Relaxed structures from a DFT study of Ir on Al's site in Ga7AlAs8 (F-43m)

They can include metastable forms and reference structures, such as a clean host or a free molecule. Learned potentials proposed many of the starting structures, and made any amorphous part.

A periodic cell (Al7As64Ga56Ir), relaxed in r2SCAN:
128
Lattice="-11.3396 0 11.3396 0 11.3396 11.3396 -11.3396 11.3396 0" pbc="T T T"
Ga -2.829 2.821 0.015
As -1.428 1.383 1.426
As -4.248 4.247 1.426
As -7.08 7.094 1.425
As -9.922 9.91 1.417
Ga -5.668 2.828 2.842
Ga -0.017 2.822 2.827
Ga -8.496 5.671 2.84
As -1.427 4.247 4.247
As -9.926 12.762 4.245
As -4.254 1.4 4.254
As -7.081 4.252 4.257
As -9.912 7.093 4.258
As -4.255 7.094 4.255
As -12.774 9.888 4.268
As -7.082 9.945 4.255
Ga -8.495 2.827 5.67
Ga -2.843 2.828 5.668
Ga -11.325 5.676 5.68
Al -5.669 5.674 5.668
Ga -8.495 8.521 5.671
Al -11.346 11.334 5.665
As -7.084 1.399 7.084
As -9.911 4.247 7.09
As -4.258 4.252 7.081
As -12.725 7.092 7.114
As -7.082 7.094 7.083
As -1.427 7.093 7.08
As -15.588 9.903 7.09
As -4.256 9.945 7.083
As -9.903 9.952 7.083
As -12.76 12.751 7.08
As -7.067 12.823 7.07
As -9.94 15.597 7.079
Ga -11.323 2.822 8.508
Ga -5.67 2.828 8.497
Ga -8.501 5.679 8.502
Ga -2.841 5.671 8.497
Ga -11.313 8.535 8.504
Ga -5.67 8.52 8.496
Ga -14.176 11.335 8.502
Ga -8.486 11.389 8.484
Ga -11.35 14.174 8.501
Ga -14.068 5.688 8.611
As -9.912 1.384 9.91
As -7.09 4.248 9.913
As -9.917 7.1 9.92
As -4.258 7.093 9.912
As -18.409 9.885 9.901
As -12.752 9.934 9.926
As -1.418 9.91 9.922
As -7.081 9.955 9.9
As -15.597 12.752 9.918
As -9.92 12.773 9.921
As -4.248 12.759 9.927
As -12.759 15.6 9.918
As -7.077 15.595 9.938
As -9.903 18.417 9.902
As -12.707 4.22 9.971
As -15.565 7.093 9.953
Ga -8.511 2.822 11.322
Al -11.34 5.687 11.335
Ga -5.679 5.677 11.326
Ga -8.501 8.539 11.313
Al -17.014 11.335 11.33
Al -5.665 11.333 11.348
Ga -11.339 11.355 11.339
Ga -14.177 14.175 11.328
Al -11.337 17.005 11.339
Ga -14.18 19.836 11.346
Ga -11.339 22.664 11.338
Ga -16.997 5.675 11.353
Ga -14.174 8.536 11.364
Ga -8.499 14.174 11.35
As -9.975 4.221 12.704
As -7.115 7.093 12.724
As -15.598 15.597 12.739
As -12.758 7.098 12.758
As -9.926 9.933 12.752
As -4.267 9.886 12.776
As -15.597 9.953 12.774
As -18.431 12.763 12.753
As -12.758 12.774 12.758
As -7.08 12.751 12.761
As -9.918 15.599 12.76
As -12.774 18.415 12.775
Ga -8.613 5.686 14.065
Ga -14.177 5.678 14.175
Ga -17.006 8.52 14.181
Ga -11.366 8.537 14.175
Ga -19.849 11.345 14.168
Ga -8.5 11.334 14.176
Ga -14.194 11.389 14.191
Ga -17.041 14.23 14.176
Ga -11.328 14.175 14.179
Ga -14.202 16.983 14.203
Ga -17.032 19.78 14.2
Ga -11.345 19.836 14.18
Ga -14.184 22.643 14.185
As -18.522 15.734 15.504
As -9.954 7.092 15.563
As -7.089 9.903 15.589
As -12.777 9.955 15.596
As -15.609 12.825 15.608
As -9.916 12.751 15.596
As -12.741 15.596 15.6
As -15.696 18.319 15.698
Ga -11.354 5.676 16.997
Ga -14.182 8.52 17.007
Al -11.329 11.335 17.013
Ga -17.007 11.376 17.008
Ga -19.844 14.225 16.98
Ga -14.18 14.231 17.042
Ir -17.004 16.802 16.999
Ga -19.813 19.775 16.986
Ga -14.199 19.781 17.033
Ga -17.008 22.654 17.009
As -18.315 18.306 18.316
As -9.901 9.884 18.409
As -12.755 12.762 18.429
As -15.507 15.741 18.518
Ga -14.169 11.346 19.849
Ga -16.975 14.227 19.842
Ga -19.815 16.981 19.815
Ga -22.673 19.837 19.837
Ga -16.986 19.777 19.813
Ga -19.833 22.643 19.833
Ga -19.837 19.837 22.672

A periodic cell (Al7As64Ga56Ir, charge +2), relaxed in r2SCAN with forces of up to 0.13 eV/Å left:
128
Lattice="-11.3396 0 11.3396 0 11.3396 11.3396 -11.3396 11.3396 0" pbc="T T T"
Ga -2.84 2.842 0.006
Ga -5.668 5.671 0.016
Ga -8.498 8.5 0.009
As -1.414 1.419 1.415
As -4.253 4.255 1.426
As -7.084 7.087 1.425
As -9.921 9.927 1.419
Ga -2.838 0.009 2.84
Ga -5.675 2.839 2.838
Ga -0.005 2.841 2.842
Ga -8.5 5.664 2.837
Ga -11.33 8.499 2.841
Ga -8.496 11.335 2.842
As -12.759 9.92 4.241
As -9.917 12.762 4.245
As -4.253 1.425 4.254
As -7.083 4.257 4.254
As -1.425 4.255 4.254
As -9.912 7.087 4.253
As -4.255 7.086 4.255
As -7.084 9.914 4.253
Ga -5.668 0.015 5.67
Ga -8.499 2.838 5.662
Ga -2.837 2.838 5.675
Ga -11.321 5.671 5.668
Al -5.668 5.671 5.669
Ga -0.015 5.671 5.669
Ga -14.157 8.519 5.709
Ga -8.501 8.503 5.676
Al -11.339 11.34 5.68
Ga -5.668 11.322 5.668
Ga -8.516 14.161 5.713
As -7.085 1.425 7.086
As -9.912 4.255 7.085
As -4.253 4.257 7.084
As -12.738 7.09 7.085
As -7.083 7.085 7.083
As -1.424 7.087 7.085
As -15.59 9.936 7.087
As -9.921 9.924 7.084
As -4.253 9.913 7.085
As -7.085 12.742 7.086
As -12.754 12.757 7.083
As -9.934 15.594 7.089
Ga -8.499 0.01 8.5
Ga -11.332 2.842 8.496
Ga -5.661 2.839 8.5
Ga -14.155 5.715 8.521
Ga -8.499 5.678 8.501
Ga -2.836 5.664 8.501
Ga -16.97 8.52 8.519
Ga -11.326 8.517 8.515
Ga -5.676 8.502 8.501
Ga -0.008 8.501 8.499
Ga -8.514 11.328 8.515
Ga -2.841 11.335 8.495
Ga -14.162 11.35 8.514
Ga -11.35 14.164 8.515
Ga -5.712 14.16 8.518
Ga -8.515 16.972 8.517
As -9.923 1.421 9.923
As -12.757 4.244 9.92
As -7.084 4.255 9.913
As -15.593 7.089 9.936
As -9.919 7.088 9.922
As -4.253 7.086 9.914
As -18.437 9.922 9.921
As -12.754 9.924 9.923
As -7.083 9.924 9.922
As -1.417 9.927 9.922
As -15.592 12.758 9.921
As -9.921 12.757 9.922
As -4.244 12.761 9.918
As -12.754 15.597 9.922
As -7.087 15.595 9.935
As -9.918 18.438 9.919
Ga -11.338 0.001 11.339
Ga -8.496 2.842 11.333
Al -11.338 5.685 11.338
Ga -5.668 5.67 11.323
Ga -14.163 8.516 11.349
Ga -8.512 8.516 11.329
Ga -2.839 8.499 11.331
Al -16.995 11.342 11.339
Ga -11.336 11.34 11.337
Al -5.679 11.34 11.339
Ga -14.16 14.163 11.326
Al -11.339 17.001 11.34
Ga -8.513 14.164 11.35
As -7.084 7.089 12.741
As -15.587 15.593 12.741
As -9.92 4.243 12.757
As -12.756 7.087 12.755
As -15.592 9.924 12.755
As -9.922 9.923 12.755
As -4.238 9.921 12.758
As -18.432 12.763 12.762
As -12.753 12.755 12.754
As -7.082 12.758 12.755
As -9.921 15.597 12.754
As -12.762 18.437 12.763
Ga -14.176 5.678 14.177
Ga -8.521 5.714 14.156
Ga -17 8.503 14.176
Ga -11.349 8.515 14.164
Ga -5.707 8.521 14.157
Ga -14.161 11.327 14.161
Ga -8.512 11.35 14.163
Ga -16.963 14.162 14.161
Ga -11.324 14.162 14.159
Ga -14.162 16.969 14.163
As -9.936 7.089 15.593
As -12.755 9.924 15.593
As -7.086 9.936 15.592
As -15.59 12.742 15.59
As -9.92 12.758 15.593
As -18.388 15.638 15.63
As -12.738 15.593 15.587
As -15.638 18.388 15.638
Ga -14.175 8.502 17
Ga -8.519 8.52 16.97
Al -11.338 11.342 16.995
Ga -14.16 14.163 16.962
Ir -17.006 16.998 17.009
As -9.921 9.922 18.438
As -12.761 12.764 18.431
As -15.628 15.636 18.39
As -18.378 18.385 18.378

A periodic cell (Al7As64Ga56Ir, charge -2, atomic moments summing to 1.3 μB), relaxed in r2SCAN:
128
Lattice="-11.3396 0 11.3396 0 11.3396 11.3396 -11.3396 11.3396 0" pbc="T T T"
Ga -2.828 2.822 0.005
Ga -11.339 11.335 0.002
As -1.418 1.405 1.427
As -4.254 4.251 1.416
As -7.087 7.09 1.415
As -9.923 9.917 1.42
Ga -8.51 5.674 2.833
Ga -11.339 14.165 2.832
As -4.257 1.406 4.253
As -7.089 4.253 4.253
As -1.416 4.254 4.252
As -9.929 7.09 4.255
As -4.256 7.09 4.254
As -12.767 9.912 4.264
As -7.087 9.936 4.255
As -9.928 12.754 4.257
Ga -2.837 2.831 5.665
Al -5.671 5.67 5.668
Ga -8.507 8.512 5.668
Al -11.347 11.336 5.658
As -7.088 1.405 7.084
As -9.928 4.251 7.088
As -4.255 4.253 7.086
As -12.771 7.088 7.092
As -7.086 7.089 7.085
As -1.413 7.091 7.085
As -15.597 9.893 7.084
As -9.92 9.936 7.086
As -4.254 9.937 7.088
As -12.758 12.754 7.084
As -7.076 12.806 7.079
As -9.91 15.599 7.085
Ga -5.676 2.83 8.504
Ga -14.133 5.644 8.55
Ga -8.509 5.67 8.506
Ga -2.835 5.676 8.504
Ga -11.344 8.505 8.491
Ga -5.669 8.513 8.505
Ga -14.191 11.328 8.49
Ga -8.488 11.37 8.483
Ga -11.335 14.186 8.491
As -9.917 1.406 9.92
As -7.089 4.253 9.925
As -15.588 7.089 9.913
As -9.928 7.091 9.921
As -4.256 7.091 9.927
As -18.418 9.911 9.913
As -12.762 9.924 9.921
As -7.088 9.939 9.915
As -1.416 9.914 9.924
As -4.252 12.744 9.94
As -15.597 12.753 9.923
As -9.923 12.764 9.92
As -12.758 15.595 9.922
As -7.085 15.596 9.912
As -9.917 18.419 9.92
As -12.723 4.234 9.961
Al -11.339 5.666 11.342
Ga -14.19 8.506 11.34
Ga -8.497 8.507 11.334
Al -17.024 11.336 11.334
Ga -11.343 11.343 11.339
Al -5.658 11.332 11.348
Ga -19.85 14.165 11.34
Ga -14.189 14.186 11.344
Ga -8.497 14.186 11.335
Al -11.341 17.018 11.338
Ga -17.016 17.015 11.356
Ga -14.172 19.848 11.352
As -9.953 4.236 12.727
As -12.758 7.092 12.754
As -7.099 7.094 12.763
As -15.595 9.939 12.762
As -9.924 9.924 12.758
As -4.26 9.915 12.763
As -18.424 12.755 12.751
As -12.762 12.764 12.759
As -7.088 12.752 12.754
As -15.597 15.598 12.771
As -9.929 15.594 12.757
As -12.761 18.418 12.76
Ga -8.541 5.645 14.139
Ga -14.174 5.671 14.171
Ga -17.013 8.514 14.173
Ga -11.346 8.507 14.185
Ga -8.495 11.331 14.187
Ga -19.85 11.351 14.169
Ga -14.197 11.371 14.194
Ga -17.066 14.225 14.199
Ga -11.351 14.187 14.188
Ga -5.67 14.169 14.173
Ga -14.219 17.051 14.215
Ga -16.969 19.793 14.211
Ga -11.354 19.848 14.173
Ga -14.173 22.662 14.174
As -9.917 7.093 15.582
As -12.766 9.939 15.593
As -7.09 9.892 15.589
As -15.605 12.806 15.604
As -9.929 12.754 15.594
As -12.777 15.599 15.598
As -18.455 15.687 15.568
As -15.7 18.325 15.68
Ga -14.175 8.513 17.012
Al -11.333 11.332 17.022
Ga -17.01 11.372 17.011
Ga -19.821 14.225 16.957
Ga -8.508 14.169 17.011
Ir -16.983 16.833 17.041
Ga -22.663 17.015 17.004
Ga -11.357 17.011 17.014
Ga -19.811 19.797 17.05
Ga -14.226 19.785 16.965
Ga -17.014 22.649 17.006
Ga -14.183 14.204 17.065
As -18.344 18.327 18.322
As -9.919 9.916 18.422
As -12.742 12.742 18.43
As -15.532 15.632 18.491
Ga -16.956 14.206 19.841
Ga -19.803 17.049 19.804
Ga -22.667 19.848 19.849
Ga -17.055 19.785 19.797
Ga -19.847 22.662 19.848
Ga -14.166 11.346 19.856
Ga -11.34 14.162 19.853
Ga -17.007 17.012 22.665
Ga -19.848 19.85 22.669

A periodic cell (Al7As64Ga56Ir, charge -1, atomic moments summing to 0.7 μB), relaxed in r2SCAN with forces of up to 0.14 eV/Å left:
128
Lattice="-11.3396 0 11.3396 0 11.3396 11.3396 -11.3396 11.3396 0" pbc="T T T"
Ga -2.822 2.822 0.014
Ga -11.333 11.33 0.005
As -1.401 1.411 1.433
As -4.247 4.254 1.418
As -7.085 7.086 1.415
As -9.919 9.917 1.426
Ga -14.171 11.337 2.839
As -4.254 1.421 4.252
As -7.09 4.255 4.251
As -1.407 4.261 4.252
As -9.933 7.085 4.257
As -4.255 7.088 4.254
As -12.772 9.913 4.262
As -7.085 9.926 4.255
As -9.9 12.773 4.266
Ga -2.83 2.84 5.665
Al -5.67 5.668 5.668
Ga -8.509 8.506 5.668
Al -11.336 11.34 5.661
As -7.09 1.421 7.083
As -9.932 4.255 7.089
As -4.251 4.256 7.085
As -12.793 7.079 7.082
As -7.087 7.087 7.083
As -1.405 7.091 7.082
As -15.602 9.917 7.086
As -9.93 9.923 7.086
As -4.244 9.924 7.091
As -12.748 12.762 7.078
As -7.072 12.766 7.095
As -9.892 15.61 7.083
Ga -11.337 2.824 8.513
Ga -5.673 2.837 8.504
Ga -8.513 5.675 8.504
Ga -2.83 5.678 8.499
Ga -11.362 8.499 8.49
Ga -5.671 8.508 8.503
Ga -19.841 11.335 8.506
Ga -14.18 11.346 8.49
Ga -8.506 11.348 8.494
Ga -2.819 11.333 8.518
Ga -11.327 14.193 8.487
Ga -5.643 14.152 8.534
As -9.915 1.412 9.929
As -12.753 4.244 9.932
As -7.092 4.258 9.922
As -15.596 7.087 9.91
As -9.939 7.09 9.918
As -4.252 7.091 9.922
As -18.424 9.926 9.927
As -12.763 9.93 9.917
As -7.09 9.93 9.917
As -1.407 9.909 9.928
As -15.595 12.758 9.92
As -9.921 12.769 9.916
As -12.75 15.602 9.914
As -7.079 15.594 9.913
As -9.918 18.422 9.924
As -4.235 12.731 9.954
Al -11.335 5.663 11.344
Ga -5.673 5.676 11.344
Ga -14.178 8.501 11.332
Ga -8.512 8.51 11.327
Al -17.011 11.341 11.341
Al -5.67 11.335 11.343
Ga -11.344 11.352 11.333
Ga -19.841 14.171 11.345
Ga -14.177 14.188 11.329
Ga -8.503 14.19 11.336
Al -11.338 17.018 11.338
Ga -14.168 19.841 11.347
As -4.243 9.939 12.745
As -7.089 12.761 12.749
As -9.91 4.256 12.766
As -12.749 7.089 12.752
As -7.088 7.107 12.751
As -15.589 9.925 12.754
As -9.924 9.933 12.75
As -18.421 12.758 12.759
As -12.763 12.768 12.753
As -15.59 15.597 12.753
As -9.93 15.597 12.759
As -12.756 18.422 12.756
Ga -14.169 5.676 14.173
Ga -17.009 8.508 14.171
Ga -11.329 8.504 14.176
Ga -5.657 8.521 14.163
Ga -19.844 11.347 14.174
Ga -14.176 11.345 14.176
Ga -8.508 11.351 14.177
Ga -22.663 14.173 14.182
Ga -17.011 14.192 14.185
Ga -11.359 14.193 14.183
Ga -5.672 14.176 14.169
Ga -19.805 17.008 14.192
Ga -14.209 17.039 14.189
Ga -8.511 17.014 14.173
Ga -11.353 19.843 14.175
As -9.895 7.1 15.593
As -12.751 9.926 15.589
As -7.093 9.923 15.584
As -15.586 12.761 15.594
As -9.936 12.763 15.59
As -12.788 15.598 15.598
As -18.322 15.67 15.63
As -15.697 18.381 15.591
Ga -14.169 8.507 17.006
Ga -17.002 11.345 17.013
Al -11.333 11.333 17.014
Ga -5.675 11.335 17.003
Ga -19.782 14.22 16.999
Ga -14.172 14.16 17.038
Ga -8.514 14.177 17.006
Ga -22.654 17.018 17.003
Ir -16.944 16.967 17.049
Ga -11.363 17.007 17.011
Ga -19.815 19.84 17.042
Ga -14.237 19.807 16.983
As -9.921 9.929 18.427
As -12.736 12.736 18.438
As -15.619 15.544 18.422
As -18.37 18.384 18.362
Ga -19.804 17.045 19.826
Ga -14.203 16.975 19.834
Ga -22.662 19.843 19.847
Ga -17.04 19.828 19.825
Ga -17.005 17.008 22.671
Ga -19.846 19.844 22.673

A periodic cell (Al7As64Ga56Ir, charge +1, atomic moments summing to 0.7 μB), relaxed in r2SCAN:
128
Lattice="-11.3396 0 11.3396 0 11.3396 11.3396 -11.3396 11.3396 0" pbc="T T T"
Ga -2.835 2.836 0.004
Ga -5.667 5.672 0.009
As -1.414 1.415 1.415
As -4.251 4.253 1.421
As -7.084 7.09 1.421
As -9.918 9.921 1.412
Ga -2.836 0.002 2.837
Ga -5.672 2.837 2.837
Ga -0.003 2.837 2.837
Ga -8.499 5.669 2.838
Ga -11.335 8.503 2.835
As -12.755 9.924 4.246
As -9.921 12.759 4.246
As -4.252 1.42 4.251
As -7.083 4.255 4.255
As -1.421 4.254 4.251
As -9.917 7.09 4.252
As -4.253 7.089 4.254
As -7.085 9.925 4.252
Ga -5.669 0.008 5.668
Ga -8.5 2.837 5.666
Ga -2.837 2.838 5.671
Ga -11.328 5.673 5.67
Al -5.668 5.673 5.668
Ga -0.01 5.673 5.667
Ga -14.167 8.514 5.688
Ga -8.5 8.507 5.672
Al -11.337 11.341 5.675
Ga -5.668 11.339 5.669
Ga -8.512 14.172 5.69
As -7.086 1.42 7.086
As -9.917 4.253 7.087
As -4.255 4.256 7.083
As -12.747 7.092 7.086
As -7.083 7.089 7.083
As -1.42 7.091 7.085
As -15.588 9.933 7.085
As -9.921 9.926 7.084
As -4.251 9.925 7.086
As -12.757 12.758 7.081
As -7.088 12.753 7.088
As -9.933 15.593 7.085
Ga -11.333 2.835 8.501
Ga -5.666 2.838 8.499
Ga -14.166 5.694 8.509
Ga -8.5 5.676 8.5
Ga -2.838 5.67 8.499
Ga -16.982 8.501 8.496
Ga -11.33 8.515 8.51
Ga -5.671 8.507 8.5
Ga -8.51 11.338 8.51
Ga -14.169 11.351 8.51
Ga -11.35 14.173 8.509
Ga -5.689 14.173 8.509
Ga -8.503 16.985 8.501
As -9.917 1.414 9.92
As -12.755 4.246 9.921
As -7.086 4.254 9.917
As -15.589 7.089 9.929
As -9.921 7.087 9.921
As -4.252 7.091 9.917
As -18.424 9.915 9.913
As -12.756 9.928 9.922
As -7.083 9.926 9.921
As -1.412 9.921 9.92
As -15.596 12.76 9.922
As -9.922 12.764 9.922
As -4.246 12.759 9.921
As -12.76 15.6 9.921
As -7.084 15.594 9.93
As -9.915 18.428 9.915
Ga -8.499 2.836 11.334
Al -11.338 5.681 11.338
Ga -5.671 5.674 11.329
Ga -19.837 8.501 11.336
Ga -14.168 8.515 11.347
Ga -8.511 8.515 11.331
Ga -2.835 8.503 11.336
Ga -22.675 11.338 11.337
Al -17.002 11.34 11.338
Ga -11.34 11.346 11.338
Al -5.675 11.341 11.338
Ga -14.171 14.174 11.333
Ga -8.508 14.173 11.348
Al -11.337 17.004 11.337
As -7.086 7.092 12.749
As -9.92 4.247 12.756
As -12.756 7.086 12.755
As -15.593 9.927 12.756
As -9.923 9.928 12.755
As -4.246 9.922 12.756
As -18.428 12.763 12.759
As -12.756 12.763 12.756
As -7.082 12.758 12.756
As -15.594 15.599 12.75
As -9.92 15.598 12.758
As -12.757 18.432 12.757
Ga -14.176 5.676 14.176
Ga -8.511 5.696 14.168
Ga -17.004 8.507 14.176
Ga -11.349 8.516 14.166
Ga -5.688 8.511 14.17
Ga -19.841 11.34 14.174
Ga -14.169 11.34 14.168
Ga -8.51 11.351 14.168
Ga -16.989 14.181 14.176
Ga -11.332 14.174 14.169
Ga -14.171 16.993 14.173
As -9.932 7.091 15.589
As -12.757 9.928 15.593
As -7.086 9.932 15.588
As -15.59 12.755 15.591
As -9.922 12.759 15.595
As -18.401 15.634 15.635
As -12.748 15.597 15.593
As -15.628 18.399 15.632
Ga -14.176 8.508 17.005
Ga -8.5 8.502 16.982
Al -11.337 11.339 17.002
Ga -14.171 14.178 16.99
Ir -16.996 16.999 16.998
As -9.913 9.915 18.425
As -12.757 12.761 18.429
As -15.63 15.633 18.397
As -18.376 18.371 18.373
Ga -11.336 8.501 19.839
Ga -14.172 11.339 19.842
Ga -19.837 22.676 19.838

A periodic cell (Al3As32Ga28Ir, charge +2), relaxed in HSE06:
64
Lattice="0 11.3396 0 -11.3396 0 0 0 0 11.3396" pbc="T T T"
Al -0.008 5.689 0.007
Ga -2.824 8.512 0.006
Al -5.647 11.328 0.007
As -7.088 1.422 1.412
As -1.413 1.415 1.412
As -9.913 4.248 1.412
As -4.246 4.251 1.397
As -7.084 7.089 1.395
As -1.438 7.087 1.437
As -9.922 9.924 1.413
As -4.249 9.897 1.437
Ga -8.508 0.009 2.823
Ga -11.326 2.827 2.823
Ga -5.613 2.822 2.811
Ga -2.838 5.622 2.838
Ga -8.513 5.722 2.811
Ga -5.714 8.497 2.837
Ga -0.006 8.511 2.824
Ga -2.825 11.329 2.823
As -4.248 1.403 4.247
As -1.397 4.252 4.246
As -9.933 7.087 4.247
As -7.083 9.939 4.246
As -1.437 9.899 4.248
As -9.913 1.422 4.253
As -7.043 4.293 4.269
As -4.337 7 4.34
Ga -2.813 2.824 5.612
Ga -8.511 8.523 5.612
Al -0.008 11.328 5.647
Ga -5.67 0.006 5.669
Ga -8.509 2.828 5.698
Ir -5.703 5.633 5.695
Ga -11.331 5.666 5.668
Ga -2.835 8.499 5.716
As -4.272 4.3 7.038
As -7.036 7.064 7.037
As -7.083 1.414 7.083
As -1.415 1.423 7.087
As -9.922 4.254 7.082
As -1.396 7.088 7.084
As -9.912 9.921 7.087
As -4.247 9.939 7.083
Ga -8.504 0.006 8.503
Ga -2.824 0.01 8.508
Ga -11.329 2.831 8.503
Ga -5.698 2.83 8.506
Ga -8.506 5.638 8.506
Ga -2.812 5.723 8.514
Ga -11.326 8.512 8.508
Ga -5.612 8.525 8.513
As -9.922 1.413 9.921
As -4.254 1.424 9.911
As -1.413 4.247 9.912
As -7.083 4.254 9.922
As -9.912 7.081 9.911
As -4.249 7.088 9.933
As -7.088 9.921 9.912
As -1.413 9.923 9.92
Ga -11.336 0 11.335
Ga -8.504 2.831 11.328
Ga -2.824 2.827 11.325
Ga -5.669 5.666 11.332
Ga -8.51 8.512 11.326

A periodic cell (Al3As32Ga28Ir, charge +1, net moment 1 μB), relaxed in HSE06:
64
Lattice="0 11.3396 0 -11.3396 0 0 0 0 11.3396" pbc="T T T"
Ga -8.505 2.83 0.002
Al -0.001 5.679 0
Ga -2.822 8.513 0.001
Al -5.656 11.336 0
As -7.079 1.431 1.429
As -1.412 1.421 1.412
As -9.905 4.256 1.429
As -4.243 4.26 1.41
As -7.077 7.093 1.409
As -1.413 7.09 1.412
As -9.914 9.923 1.412
As -4.246 9.923 1.412
Ga -8.503 0.005 2.832
Ga -11.33 2.833 2.832
Ga -5.628 2.852 2.845
Ga -8.484 5.707 2.846
Ga -2.826 5.669 2.825
Ga -5.668 8.51 2.824
Ga -0.001 8.513 2.822
Ga -2.822 11.334 2.821
As -4.249 1.402 4.248
As -1.411 4.26 4.243
As -9.933 7.087 4.248
As -7.076 9.925 4.243
As -1.413 9.922 4.245
As -9.921 1.415 4.252
As -7.055 4.28 4.343
As -4.273 7.063 4.271
Ga -2.848 2.853 5.628
Ga -8.482 8.488 5.628
Ga -5.672 -0.001 5.671
Ga -8.518 2.818 5.696
Ga -11.337 5.665 5.671
Ir -5.656 5.679 5.653
Ga -2.825 8.509 5.667
Al -0.001 11.335 5.656
As -7.09 1.405 7.09
As -1.43 1.432 7.078
As -9.931 4.247 7.09
As -4.347 4.283 7.055
As -7.052 6.989 7.054
As -1.41 7.092 7.076
As -9.904 9.906 7.077
As -4.243 9.925 7.075
Ga -2.832 0.006 8.502
Ga -5.696 2.818 8.518
Ga -0.003 2.83 8.505
Ga -8.518 5.64 8.517
Ga -2.847 5.708 8.484
Ga -11.33 8.504 8.502
Ga -5.628 8.489 8.483
Ga -8.506 11.332 8.505
As -9.923 1.412 9.923
As -4.253 1.415 9.92
As -7.09 4.247 9.93
As -1.429 4.256 9.903
As -9.922 7.082 9.92
As -4.249 7.087 9.933
As -7.079 9.906 9.904
As -1.413 9.923 9.913
Ga -2.832 2.833 11.33
Ga -5.671 5.664 11.337
Ga -8.504 8.504 11.329
Ga -11.338 11.337 11.337

A periodic cell (Al3As32Ga28Ir), relaxed in HSE06:
64
Lattice="0 11.3396 0 -11.3396 0 0 0 0 11.3396" pbc="T T T"
Ga -8.51 2.826 0.021
Ga -5.678 5.658 -0.001
As -7.074 1.431 1.444
As -1.412 1.423 1.414
As -9.905 4.261 1.443
As -4.249 4.26 1.424
As -7.076 7.086 1.424
As -1.388 7.101 1.387
As -9.914 9.924 1.413
As -4.234 9.948 1.388
Ga -2.827 0.007 2.827
Ga -11.338 2.835 2.843
Ga -2.8 5.689 2.798
Ga -11.329 8.508 2.827
Ga -5.647 8.535 2.798
Ga -8.5 11.336 2.842
Ga -5.656 2.88 2.886
Ga -8.456 5.679 2.886
As -1.427 4.26 4.249
As -4.186 7.149 4.175
As -1.391 9.945 4.235
As -9.922 1.412 4.251
As -4.257 1.409 4.257
As -9.927 7.079 4.257
As -7.075 9.908 4.25
As -7.033 4.303 4.43
Ir -5.566 5.77 5.573
Ga -2.806 8.53 5.644
Al -11.333 0.003 5.66
Ga -8.515 2.821 5.689
Ga -2.889 2.881 5.659
Ga 0 5.658 5.676
Ga -8.455 8.446 5.659
Ga -5.678 11.335 5.677
As -4.437 4.296 7.042
As -7.041 6.897 7.043
As -7.101 1.401 7.1
As -1.444 1.431 7.073
As -9.936 4.235 7.101
As -1.428 7.084 7.073
As -9.905 9.893 7.073
As -4.252 9.907 7.073
Ga -5.692 2.814 8.522
Ga -0.021 2.827 8.507
Ga -8.523 5.644 8.524
Ga -2.888 5.677 8.457
Ga -5.659 8.447 8.456
Ga -0.001 8.495 8.498
Ga -8.508 11.316 8.507
Ga -2.841 11.335 8.498
As -9.922 1.414 9.92
As -4.249 1.408 9.923
As -7.103 4.234 9.938
As -1.443 4.261 9.904
As -9.927 7.088 9.925
As -4.256 7.08 9.927
As -7.075 9.893 9.904
As -1.413 9.923 9.912
Ga -11.337 0 11.336
Al -5.662 0.004 11.332
Ga -2.841 2.834 11.337
Al -11.332 5.674 11.331
Ga -8.501 8.495 11.338
Ga -2.827 8.509 11.329

A periodic cell (Al3As32Ga28Ir, charge -1, net moment 1 μB), relaxed in HSE06:
64
Lattice="0 11.3396 0 -11.3396 0 0 0 0 11.3396" pbc="T T T"
Ga -8.485 2.849 0.006
Ga -2.845 2.837 0.005
Ga -8.498 8.491 0.004
As -7.067 1.439 1.438
As -1.412 1.421 1.416
As -9.897 4.267 1.435
As -4.251 4.263 1.437
As -7.074 7.085 1.437
As -1.401 7.093 1.386
As -9.915 9.922 1.415
As -4.244 9.935 1.387
Ga -8.494 0.002 2.836
Ga -2.837 0.001 2.823
Ga -11.333 2.841 2.837
Ga -2.813 5.702 2.831
Ga -11.337 8.501 2.824
Ga -5.633 8.521 2.832
Ga -5.671 2.888 2.909
Ga -8.451 5.665 2.906
As -9.929 1.405 4.245
As -4.195 7.14 4.21
As -1.391 9.947 4.231
As -4.246 1.41 4.259
As -1.425 4.248 4.254
As -9.926 7.091 4.257
As -7.087 9.91 4.253
As -7.048 4.293 4.437
Ir -5.587 5.751 5.581
Ga -2.806 8.527 5.638
Al -11.334 0.001 5.663
Ga -8.522 2.816 5.683
Ga -2.848 2.842 5.69
Ga -0.001 5.661 5.671
Ga -8.495 8.487 5.688
Ga -5.676 11.334 5.672
As -4.372 4.253 6.99
As -7.087 6.96 6.988
As -7.093 1.406 7.099
As -1.414 1.407 7.088
As -9.932 4.242 7.1
As -1.429 7.082 7.078
As -9.928 9.923 7.088
As -4.253 9.905 7.077
Ga -2.892 5.637 8.435
Ga -5.697 8.441 8.432
Ga -5.647 2.829 8.489
Ga -0.01 2.83 8.512
Ga -8.508 5.686 8.49
Ga -0.003 8.493 8.503
Ga -8.503 11.326 8.511
Ga -2.843 11.332 8.503
As -9.911 1.424 9.932
As -4.251 1.407 9.932
As -7.085 4.25 9.899
As -1.438 4.26 9.911
As -9.93 7.085 9.933
As -4.268 7.068 9.894
As -7.074 9.896 9.91
As -1.418 9.917 9.918
Ga -11.335 0 11.336
Al -5.664 0.002 11.335
Al -11.335 5.672 11.335
Ga -5.677 5.66 11.338
Ga -2.844 8.492 11.316
